Calculated properties

solid Tm(C2H12B2N)3(thf) (C2H12B2N has SMILES [BH3-][N+]([BH3-])(C)C), P21/c molecular crystal with 4 formula units in the primitive unit cell by rev-vdW-DF2 (remark: this method missed its lab check on differences between like compounds; this functional's sublimation energies depend on the pseudopotentials) -> static sublimation energy without vibrational contributions 159.0 kJ/mol, enthalpy of sublimation at 298 K, estimated as the static sublimation energy minus 2RT 154.1 kJ/mol, crystal dissociation energy into unrelaxed monomers 165.8 kJ/mol, intramolecular energy change on going from the crystal conformation to the relaxed gas-phase conformation -6.7 kJ/mol
ZrO2 in the antipolar Pbca phase with Ge substituting on 3.12% of cation sites and uncompensated V_O on 3.12% of O sites, fully relaxed, single Zr31GeO62 SQS by r²SCAN+rVV10 -> effective coordination number around Ge 2.1, mean bond length around Ge 2.012 angstrom, effective coordination number around Zr 6.7, mean bond length around Zr 2.145 angstrom, effective coordination number around O 3.4, mean bond length around O 2.142 angstrom
reaction Al(C2H5)2(EtCp)* → Al(C2H5)(EtCp)* + C2H5* on Al/Ni-terminated NiAl(110) by harmonic transition-state theory on RPBE//rev-vdW-DF2 (remark: a bond is so stretched that an adsorbate may be little more than its pieces; the path may not begin at the reactant's pose; the reactant is unbound in this method, so this means little) -> log10 of the forward rate coefficient in s⁻¹ at 200 °C 10.4, log10 of the forward rate coefficient in s⁻¹ at 300 °C 10.7, log10 of the forward rate coefficient in s⁻¹ at 400 °C 11.0
non-crystalline In-Ga oxide of metal composition In:Ga = 1:1, In atom (bonded to 6 O; 3.02 Å from the defect) at interstitial H (charge +1; as a hydroxyl; nearest metals Ga at 2.5 Å, Ga at 2.6 Å, In at 2.7 Å, In at 3.0 Å and In at 3.0 Å) by r2SCAN meta-GGA (remark: not checked against measurements; a learned potential made the glass; without the cell's charged background, about 0.2 eV higher per unit of positive charge; with the core hole its sign may differ) -> In 1s binding energy shift in the initial-state approximation, relative to the In mean in the pristine film 0.12 eV, In 1s binding energy shift without final-state effects, relative to the same atom in the absence of the defect 0.43 eV